{"formula": "IrCoGe2", "sg": "No. 225", "xc": "PET-OMat-S (machine-learned potential)", "volume per atom [A^3/atom]": 14.1}
{"formula": "Zr2TiRh3", "sg": "No. 71", "case": "neutral zirconium self-interstitial, 36-atom supercell", "xc": "r2SCAN", "density of states within about 0.4 eV of the Fermi energy [states/eV per atom]": 0.579}
{"formula": "In5N2PAs2", "sg": "Imm2", "xc": "r2SCAN", "density of states within about 0.4 eV of the Fermi energy [states/eV per atom]": 0.033}
{"formula": "TlHBr2", "case": "(100) film, about 7 Å thick (on the ordered crystal's own axes), with Cl for the outermost Br", "xc": "WC", "calculated minimum direct band gap [eV]": 2.863}
{"formula": "RbLiSnCl6", "sg": "No. 149", "xc": "SevenNet-0 (machine-learned potential)", "E_form [eV per atom]": -1.50}
{"formula": "NiPt3Ge2", "sg": "Pmc21", "xc": "LDA", "density of states within about 0.4 eV of the Fermi energy [states/eV per atom]": 0.365}
{"formula": "Zn2TiO4", "sg": "No. 95", "case": "substitutional cobalt impurity at the zinc site (6-fold site), substituted fraction x = 1/8", "xc": "vdW-DF2", "net μ_spin per cell [Bohr magnetons]": 3, "highest spin moment of any atom [Bohr magnetons]": 2.511}
{"formula": "(010) HfTa2C2 surface", "sg": "No. 71", "case": "6.5 Å slab", "xc": "WC", "remark": "doubtful: it includes the strain energy of another functional's geometry", "surface energy σ [J/m2]": 2.57}
{"formula": "ZrNb4CrC6", "sg": "P2/m", "case": "neutral Zr-on-Nb antisite (site 2 of 2), 24-atom cell", "xc": "MVS", "remark": "not the ground state", "density of states within about 0.4 eV of the Fermi energy [states/eV per atom]": 0.321, "spin polarization near E_F [%]": 15.24, "net μ_spin per cell [Bohr magnetons]": 4.266, "highest spin moment of any atom [Bohr magnetons]": 2.440}
{"formula": "(010) ordered Mg0.75Zn0.25O surface", "sg": "No. 8", "case": "4.9 Å slab", "xc": "HSE06", "electron affinity (EA) [eV]": 2.44}
{"formula": "ZrSn3Se8", "sg": "P2/m", "case": "In substituting for Sn (site 1 of 2), 1 in 9", "xc": "r²SCAN+D3(BJ)", "lattice parameter a [Å]": 8.924, "length of lattice vector b [Å]": 3.814, "lattice parameter c [Å]": 9.191, "⟨d⟩ from the doped site to its 6 NNs [Å]": 2.751, "relative change in mean atomic volume [%]": -1.132}
{"formula": "SrPdSi3", "sg": "I4mm", "case": "As substituting for Si (5-fold site), 1 in 27", "xc": "HSE06", "ΔE_sub [eV]": -0.36}